First-principles data

According to r²SCAN+rVV10, Sn(OH)Br (P4₂/nmc) has a theoretical density of 4.00 g/cm³, a formation energy with respect to competing phases of 35 meV/atom and a cohesive energy per atom of 3.58 eV per atom. According to r²SCAN+U, MgNiZrO₄ (P4₁22) has a max. atomic moment of 1.65 μ_B. According to DFT-r2SCAN, YMnCo₄ (F-43m) has a computed band-gap energy of 0.00 eV. According to r²SCAN+rVV10, the (100) surface of GaSe (Iba2) has a specific surface energy of 0.42 J/m2. According to r²SCAN+U, GeVO₄ (Cmmm) has a mean atomic volume of 9.6 Å3/atom. At the r²SCAN+rVV10 level, NiCoMnMo₄B₇N₇SeS₇Br₃Cl₃ (P-3) shows a shear elastic modulus of 31 GPa and a Young's modulus E of 80 GPa. According to r²SCAN+rVV10, NaBaCd₂GeBi (P2₁/m) has a bulk elastic modulus of 39 GPa. At the r²SCAN+U level, YNiNbO₅ (P-1) shows a computed smallest direct gap of 2.61 eV. According to r²SCAN+U, FeP2TeO8 (P-1) has a magnetic moment of 0.00 μB/atom. According to DFT-r2SCAN, the Li₈MnCr(PO₄)₂P₂ (101) surface (P-4) (remark: perhaps lowered by a distortion) has a specific surface energy of 0.91 J/m2. At the DFT-r2SCAN level, DyPtAu (Cmcm) shows a theoretical density of 15.32 g/cm³, a formation energy with respect to competing phases of 13 meV/atom and a Fermi-level density of states of 0.33 per eV per atom. According to DFT-r2SCAN, CuZr₂MoN₄ (C2) has a formation enthalpy of -1.12 eV per atom.